DFT results

one Cu interstitial in porous carbon-doped oxide (SiCOH) with a methyl-to-Si ratio of 2/3, +2 charge state, Fermi level at the middle of the gap, averaged over supercells using the most stable site in each by DD-PBE0 on r2SCAN geometries (remark: not checked against measurements; the glass is a bond-switching model) -> incorporation energy relative to an isolated Cu atom 0.24 eV
the gas-phase dissociative electron attachment e⁻ + CF3CH=CHF → CF3CCHF⁻ + H, parent molecule: (E)-1,3,3,3-tetrafluoropropene by r2SCAN-D4//ωB97X-D3(BJ) (remark: not checked against measurements) -> thermochemical threshold Eth(0 K) 2.26 eV